wurtzite MnO (No. 186), start: HSE06
functional: G0W0 from HSE06
band gap by G0W0 from HSE06: 2.63 eV
least direct gap within one spin by G0W0 from HSE06: 2.67 eV
splitting of the conduction edge between the spins by G0W0 from HSE06: 0.00 eV
splitting of the valence edge between the spins by G0W0 from HSE06: 0.00 eV
lab value: MnO (Fm-3m): band gap 3.7 eV